surface reaction Mo(N(CH3)2)4(ads) → Mo(CH3NCH2)(N(CH3)2)3(ads) + H(ads) on Mo(110) at a preadsorbed B coverage of 24.0 nm⁻², simulation cell of 1.75 nm² in the surface plane by r2SCAN+rVV10//rev-vdW-DF2 (remark: this method puts whole depositions too far uphill; the search may have missed a lower arrangement of the layer) → reaction energy (each species adsorbed separately) -0.97 eV
interstitial O in a-InGaZnO4 cooled at a rate of 270 K ps⁻¹, at a site where it rests at charge 0 as a peroxide ion, with O bonded to In at 2.16 Å, In at 2.19 Å, Zn at 2.37 Å, and O bonded to Zn at 1.96 Å, Zn at 2.06 Å by DD-PBE0 (remark: a learned potential made the glass; not checked against measurements, and a related check on crystals missed; a single hole may be bound too weakly; one site in one model; a lower form of another sort isn't counted) → transition level below conduction band (0/-1) 0.79 eV, transition level below conduction band (-1/-2) 1.82 eV, transition level above valence band (0/-1) 2.71 eV, transition level above valence band (-1/-2) 1.69 eV
2,2,6,6-tetramethyl-3,5-heptanedione (enol) adsorbed on α-cristobalite SiO2(101) with 2.4 OSiMe3 and 2.4 OH per nm², coverage 0.61 per nm², intact by r2SCAN+rVV10 (remark: one of several forms of this termination) → net Bader charge on the adsorbate 0.02 e, vacuum level shift on adsorption -0.63 eV
NH3 oxidative addition at Rh(Me-amd)(CO) forming RhH(Me-amd)(NH2)(CO) in the gas phase, Me-amd: N,N'-dimethylacetamidinate by transition-state theory with Eckart tunneling on ωB97M-V//ωB97X-D3(BJ) (remark: this method missed its lab check on rates; may be far slower at low pressure; the pair may be trapped as a complex) → log10 of the rate constant in cm³ molecule⁻¹ s⁻¹ (100 °C, high-pressure limit) -15.7, log10 of the rate constant in cm³ molecule⁻¹ s⁻¹ (200 °C, high-pressure limit) -15.3, log10 of the rate constant in cm³ molecule⁻¹ s⁻¹ (300 °C, high-pressure limit) -15.0, log10 of the rate constant in cm³ molecule⁻¹ s⁻¹ (400 °C, high-pressure limit) -14.8
free-standing ZrO2 slab (parent phase: tetragonal P42/nmc, orientation: (112), cation layers: 8), -1.5% biaxially strained bare slab, indexed to a 3.6 × 3.6 × 5.2 Å cell by r2SCAN+rVV10 (remark: the same calculation in HSE06 missed its lab check; the k-mesh can miss a band edge) → ionisation energy (from the bulk band edge, mean of both faces) 7.14 eV
HZO (space group P-1), Fe interstitial (Fe(i)), ordered alloy by HSE06 (remark: a lower state may be missing; this method missed its lab check on levels) → zero phonon line (hole capture at charge +1) 3.43 eV, relaxation energy (hole capture at charge +1) 0.95 eV, emission peak if radiative (hole capture at charge +1) 2.48 eV, emission width at 300 K (hole capture at charge +1) 0.63 eV
rutile germanium dioxide, W interstitial (W(i)) by r2SCAN with HSE06 band edges (remark: a lower state may be missing; spin-orbit coupling matters here, and is left out; less sure for a partly filled d or f shell; an unsure finite-size correction; the host's gap may be too narrow) → transition level above valence band (+3/+2) 2.70 eV, transition level below conduction band (+3/+2) 1.06 eV
hybrid organosilica glass (SiCOH) with CH2 substituted for one in four bridging oxygens (simulation cell Si32C16O48H32), reaction Si-C + HF → Si-F + H-C of one molecule with one Si-C bond, site selected as typical, Si–C distance 1.86 Å, first shell of 2 O and 2 C for the attacked Si, 2 H and 2 Si for the leaving C, Si–C–neighbor angles 108°, 110°, 118° by rev-vdW-DF2 on r2SCAN+rVV10 geometries (remark: not checked against measurements; the glass is a bond-switching model) → energy of the molecule beside the bond before it reacts (relative to the free gas and the empty glass) -0.48 eV
pristine TiN (100) facet, surface Ti atom (bonded to 5 N, and to 2 N of the adsorbate; 0.2 Å above the adsorbate-free surface's top heavy atom) beside intact adsorbed N2O, coverage = 0.86/nm2 by PBEsol ΔSCF on r2SCAN+rVV10 geometries (remark: its lab check passed, but had no case like this; at best metastable, as a reacted form is lower) → core-level Ti 2p3/2 binding-energy shift (relative to the substrate's own line) 0.23 eV
CH3CHC(O)CHCHCHCH adsorbed on the Ir(111) surface by r2SCAN+rVV10//rev-vdW-DF2 (remark: the same calculation in rev-vdW-DF2 missed its lab check) → formation energy (against CH4(g), H2O(g) and H2(g)) 5.84 eV
Ru (0001), bare, reaction Ru(dmpd)2 → C14H21Ru* + H* (by C-H scission; Ru(dmpd)2 = bis(2,4-dimethylpentadienyl)ruthenium) at a full inhibitor layer of aniline (bound by aniline → C6H6N* + ½ H2; 1.9 per nm²), surface cell area 1.57 nm², p = 10 Pa by transition-state theory on optB88-vdW//r2SCAN+rVV10 (remark: not checked against measurements; assumes that the H is carried off; with estimated vibrations) → log10 of the net rate per site in s⁻¹, ignoring competing reactions (150 °C) -0.9, log10 of the net rate per site in s⁻¹, ignoring competing reactions (250 °C) -1.3, log10 of the net rate per site in s⁻¹, ignoring competing reactions (350 °C) -1.5
H-terminated Si(001)-(2×1), reaction GeH3SiH3(g) + H* → GeH3* + SiH4(g) (exchange with a surface group; the molecule's Ge atom gives one of its own H atoms to the leaving group, and takes the surface's) at a surface Ge atom next to Ge, periodic cell with a 2.36 nm² cross section by HSE06-D3(BJ)//r2SCAN+rVV10 (remark: not checked against measurements) → adsorption energy before reaction (negative if bound) -0.53 eV, reaction energy (from the separated reactants to the separated products) -0.50 eV, reaction energy (from the separated reactants to the adsorbed products, before desorption) -0.73 eV, desorption energy of the gaseous product 0.22 eV
wurtzite GaN (space group P63mc), N on Ga's site, net spin 1 μB at charge -1 and 2 μB at charge -2 by HSE06 + one-dimensional multiphonon theory (remark: the spin is unsure; such values missed their lab check badly, and real capture can be far faster) → direct multiphonon capture cross-section at 300 K (electron capture at charge -1) 1e-18 cm², direct multiphonon capture cross-section at 150 K (electron capture at charge -1) 3.4e-19 cm², direct multiphonon capture cross-section at 450 K (electron capture at charge -1) 1.7e-18 cm², direct multiphonon capture coefficient at 300 K (electron capture at charge -1) 2.7e-11 cm³/s, activation energy of the capture cross-section near 300 K (electron capture at charge -1) 0.04 eV
gas-phase reaction [Y(OH)3]2 → 2 Y(OH)3 by a collision-limit estimate on r2SCAN-D4//PBE0-D3(BJ) (remark: not checked against measurements) → log10 of an upper bound on the high-pressure rate constant in s⁻¹ (200 °C) -10.8, log10 of an upper bound on the high-pressure rate constant in s⁻¹ (300 °C) -5.7, log10 of an upper bound on the high-pressure rate constant in s⁻¹ (400 °C) -2.2
copper (space group Fm-3m), brittle cleavage along a (111) sheet of Nb solutes occupying Cu lattice sites, Γ_Nb = 4.52 nm⁻² (1 per 4 primitive 2D cells), cell charge q = 0, cleaved between atomic planes spaced by 2.06 Å by PBEsol on rescaled r2SCAN geometries (remark: not checked against measurements; may be of another magnetic state) → change in the rigid work of separation per Nb atom (from the pure crystal's) 0.01 eV, peak traction (in rigid separation, estimated at r2SCAN's peak opening) 23.7 GPa, relative change in the peak traction (from the pure crystal's, estimated at r2SCAN's peak opening) -0.2 %
isolated neutral H–Pb atom pair, lowest electronic state found, relative to the separated-atom limit by scalar-relativistic MP2 (remark: not checked against measurements) → interaction energy (0.3 Å apart) 557.1 eV, interaction energy (0.35 Å apart) 386.8 eV, interaction energy (0.4 Å apart) 275.2 eV
gas-phase reaction HfF(NMe2)3 → HfF(NMe2)2 + NMe2 by CCSD(T)//PBE0-D3(BJ) (remark: not checked against measurements) → bond dissociation enthalpy at 298 K 395.7 kJ/mol
O vacancy occupied by a single H atom in amorphous In-Ga-Zn-O (In:Ga:Zn = 5:1:3), mean over sites, Fermi level at the conduction band minimum, against ½O2 and ½H2 by r²SCAN (remark: a learned potential made the glass; not checked against measurements) → formation energy (charge +1) 2.85 eV
aluminum (space group Fm-3m), Mn_Al–F_Al pair (with F off-center), separated by 3.32 Å, their lattice sites by 2.82 Å, 1 host atom adjacent to both, 3 Al around F, 108-site supercell by r²SCAN → shortest F-Al distance 1.94 Å, displacement of F off the lattice site 1.54 Å
hydroxylated α-Al2O3(0001) slab carrying 15.3 bridging OH groups per square nanometer of surface, surface O atom (bonded to 2 Al, and to Mo of the adsorbate; 0.1 Å below the adsorbate-free surface's top heavy atom; one of 2 alike) beside the adsorbed product of the step O-H* + O-MoF5* → (O)2MoF4* + HF (earlier: MoF6 binds at O-H and loses F as HF), coverage = 0.73/nm2 by r2SCAN+rVV10 (remark: the product may have lower forms) → shortest bond length O-Al 1.86 Å, longest bond length O-Al 1.96 Å, bond length O-Mo (to the adsorbate) 1.85 Å
amorphous HfO2 surface at a coverage of 6.7 OH per nm², surface O atom (bonded to H and Hf, and to Sn of the adsorbate; donating an H bond to O; level with the adsorbate-free surface's top heavy atom) beside intact adsorbed Sn(NMe2)4, coverage = 0.84/nm2 by r2SCAN ΔSCF on r2SCAN+rVV10 geometries (remark: its lab check passed, but had no case like this; one small patch, and a learned potential made the glass; at best metastable, as a reacted form is lower; a bond of the surface opens) → core-level O 1s binding energy (from the vacuum level of the adsorbate-free surface, calibrated to one measured line) 535.59 eV, core-level O 1s binding-energy shift (relative to the substrate's own line) 1.24 eV, initial-state part of the O 1s shift (relative to the substrate's own line) 0.54 eV, final-state (screening) part of the O 1s shift (relative to the substrate's own line) 0.70 eV
gaseous ScBr, name: scandium monobromide by binary-encounter-Bethe (BEB) theory on Hartree-Fock orbitals with an ωB97M-V threshold (remark: not checked against measurements; Hartree-Fock's electronic state may differ from DFT's; a ground state's spin is unsure) → total electron-impact ionization cross section at 50 eV 9.18 Å², total electron-impact ionization cross section at 70 eV 8.94 Å², total electron-impact ionization cross section at 100 eV 8.20 Å², total electron-impact ionization cross section at 200 eV 6.06 Å², total electron-impact ionization cross section at 500 eV 3.41 Å², total electron-impact ionization cross section at 1000 eV 2.03 Å²
the gas-phase reaction Co(CF3)(CO)4 → Co(CO)4 + CF3 by ωB97M(2)//PBE0-D3(BJ) (remark: far from the other functionals) → bond dissociation enthalpy at 298 K 256.3 kJ/mol
indium arsenide (space group F-43m), Bi substituting for As at the (110) antiphase boundary, after in-plane rigid-body translation from the ideal configuration, in the 0 charge state by HSE06 on r2SCAN geometries (remark: not checked against measurements; the reference site may not be converged) → segregation energy (on the site nearest the fault plane, negative if bound) -0.242 eV
adsorbed Co(CH2CHCH2) on Co/Si-terminated CoSi(100) by rev-vdW-DF2 → shortest bond from adsorbate Co to surface Si 2.16 Å, shortest bond from adsorbate Co to surface Co 2.52 Å, shortest bond from adsorbate C to surface Co 2.29 Å, longest Co-C bond length within the adsorbate 2.07 Å, longest C-H bond length within the adsorbate 1.11 Å, longest C-C bond length within the adsorbate 1.43 Å
(001)-oriented CuCl2 surface, reaction Cu(TMEDA)* + 2 Cl* → Cu vacancy + CuCl2(TMEDA)(g) (TMEDA = tetramethylethylenediamine) at a top Cu atom (originally bonded to 4 Cl), lateral cell area of 1.67 nm² by rev-vdW-DF2//r2SCAN+rVV10 (remark: not checked against measurements; a lower magnetic state may exist; a state may be metastable; its electronic state is in doubt) → desorption energy of the etch product 2.36 eV
interstitial O near the interface of SiO2 on Si3N4, 3.2 Å into the amorphous Si3N4 from interface 1, bonded to 2 Si at charge 0, bonded to 2 Si at charge -2 by HSE06 (remark: one site in one model; shallow levels aren't counted; probably a metastable form) → stable charge with the Fermi level at the CBM of amorphous Si3N4 -2 e
gaseous GaMeCl, name: chloro(methyl)gallium by ωB97M-V without VV10//ωB97X-D3(BJ) → dipole moment 2.74 D
vacancy-compensated ZrO2:Y (space group P42/nmc, 12.5 at.% Y on a cation basis, 3.12% of O sites empty, dopants successively filling neighboring cation planes ⊥ b of the polar phase), relaxed lattice, Zr28Y4O62 simulation cell by r2SCAN+rVV10 → volume per cation site 33.98 Å³
an O vacancy with 2 La in place of 2 Hf beside it near the interface of monoclinic HfO2(001) on amorphous SiO2, 0.7 Å into the monoclinic HfO2 from interface 1 by TASK (remark: one site in one model; shallow levels aren't counted) → stable charge with the Fermi level at the VBM of monoclinic HfO2 0.00 e, stable charge with the Fermi level at the CBM of monoclinic HfO2 -3 e
trimethyl(pyrrolidino)silane adsorbed on bare β-Mo2N(001), adsorbed as the whole molecule, 0.69 per square nanometre by vdW-DF2 (remark: the same calculation in r2SCAN+rVV10 missed its lab check; the surface is metastable, as it has a lower form) → adsorption energy (negative if bound) -0.94 eV
an adatom of S on free-standing monolayer GaS by r2SCAN+rVV10 (remark: the same atoms are lower as another defect; not checked against measurements) → binding energy of the free neutral atom to the sheet (positive if bound) 1.56 eV